First-principles data

## Na5Pd2Tl5 (space group C2/m)
r2SCAN meta-GGA results
crystal density: 7.99 g/cm³
energy above the lowest-energy combination of other phases: 93 meV per atom
cohesive energy: 2.13 eV/atom
total density of states (TDOS) at EF: 0.33 per eV per atom

## GaSiS3 (space group #162)
r²SCAN+rVV10 results
crystal density: 3.23 g/cm³
energy above the lowest-energy combination of other phases: 107 meV per atom
cohesive energy: 4.07 eV/atom

## ordered Sn0.75Ge0.25O2 (space group #71)
r2SCAN meta-GGA results
crystal density: 6.75 g/cm³
energy above the lowest-energy combination of other phases: 34 meV per atom
cohesive energy: 4.81 eV/atom

## CuMgInTe3 (space group #8)
r²SCAN+rVV10 results
crystal density: 5.22 g/cm³
energy above the lowest-energy combination of other phases: 27 meV per atom
cohesive energy: 3.22 eV/atom